Simulation summary

HfS2(0001)/hexagonal Si3N4(0001) junction
functional: r2SCAN+rVV10 with HSE06 band edges
valence band step from Si3N4 to HfS2: -0.578 eV
conduction band step from Si3N4 to HfS2: -4.52 eV